First-principles data

1. Hg12Cd11TiO24 (C2/m, monoclinic): r²SCAN calculated band gap 0.0 eV
2. NaNdFeWO6 (P21): HSE (remark: 4f levels left out) calculated band gap 2.4 eV
3. Y17FeZr6O36 (P1, triclinic): r²SCAN formation energy -3.6 eV/atom
4. AuSn11O24 (P2/m, monoclinic): r²SCAN largest atomic moment 0.34 μB, magnetisation 0.00 T
5. silicon monoselenide (I4_1/amd, tetragonal): r²SCAN (remark: no self-trapped carrier was found) hole self-trapping energy 0.00 eV
6. BaAg2In2 (Pnma), (013) surface: r²SCAN surface energy 0.7 J/m2
7. V3Mn3Si2 (R3m): r²SCAN (remark: 46% if the elements aren't told apart) share of the equilibrium shape on its main form of face 32 %
8. Na2Mn2C12O12·2H2O (P2_1/c, monoclinic): r²SCAN shear modulus 20 GPa, Young's modulus 51 GPa
9. α-manganese(II) orthogermanate: r2SCAN+U, with HSE06's ε∞ static dielectric constant 10
10. Ti10WMoC6 (Cm, monoclinic), spin-unpolarized: r²SCAN volume 13 Å³/atom
11. Li2SnSiS4 (I-42m): HSE net magnetic moment 0.0 μB/atom
12. LiBiGe3Te5 (R3m, rhombohedral), neutral V_Te: r²SCAN change of the net moment by a vacancy 0.00 μB
13. LuY15Mo16O48(2 2 -1) surface (Cm, monoclinic): r2SCAN+U surface energy 1.6 J/m2
14. Ag2ZnScF7 (Imm2, orthorhombic): r²SCAN volume 14 Å³/atom
15. rhombohedral Bi2Te3 (R-3m), (0001) surface: HSE06, as a correction to r2SCAN+rVV10 ionisation energy by HSE06 5.29 eV, electron affinity by HSE06 4.44 eV; vs experiment: Bi2Te3 (R-3m): ionisation energy = 5.3 eV (photoemission threshold), electron affinity = 5.2 eV
16. Sr2GaSbO6 (C2/m, monoclinic): r2SCAN+rVV10 density 6.33 g/cm³, energy above competing phases -35 meV/atom, cohesive energy 5.20 eV/atom; vs experiment: Sr2GaSbO6 (tetragonal, I4/m): density = 6.22 g/cm³
17. Ni14ZnSi (I4/mmm): r²SCAN calculated band gap 0.0 eV
18. Zr2CuGa3 (Cm, monoclinic): r2SCAN+rVV10 formation energy -0.6 eV/atom
19. K2TiSi3O9 (P6_3/m, hexagonal): G₀W₀@r2SCAN calculated least direct gap by G0W0 with spin-orbit coupling 6.48 eV, calculated excess of the least direct gap over the band gap by G0W0 with spin-orbit coupling 0.02 eV
20. MgMnGeO4 (P4_122, tetragonal), element: O: r2SCAN+U energy of a vacancy of O in a face 3.54 eV
21. MoCoB (Pnma, orthorhombic): r2SCAN+rVV10 shear modulus 199 GPa, Young's modulus 499 GPa
22. Mn6Co5Al (Cmmm, orthorhombic): r²SCAN shear modulus 105 GPa, Young's modulus 217 GPa
23. Nb3Ni(1 1 1) surface (Pm-3n, cubic): RPBE adsorption energy of whole H2O in RPBE -0.68 eV
24. Er2RhAl4Ge2(0 0 1) surface (I4/mmm, tetragonal): r²SCAN surface energy 1.1 J/m2
25. SmAuPb(0001) surface (P6_3mc, hexagonal): r²SCAN surface energy 1.1 J/m2
26. FeCo5Ga2 (I4/mmm, tetragonal): r²SCAN calculated band gap 0.0 eV
27. Ca2Au3Ga5 (Ibam, orthorhombic): r²SCAN net magnetic moment 0.0 μB/atom
28. Ga4SnO8 (C2/m, monoclinic): HSE net magnetic moment 0.0 μB/atom
29. Pt2CuSn4 (R-3m, rhombohedral), neutral V_Sn, Sn-rich regime: r2SCAN+rVV10 formation energy 1.2 eV
30. Th5OsPt4 (I4/m, tetragonal), compare: mixture: PBEsol against the same mixture relaxed again energy in PBEsol above the mixture of its competing phases 27 meV per atom
31. GaAl4Sb5 (Imm2): r²SCAN density 4.45 g/cm³, energy above competing phases 2 meV/atom, cohesive energy 3.25 eV/atom
32. BiBO (Pca2_1, orthorhombic): r²SCAN calculated least direct gap 4.63 eV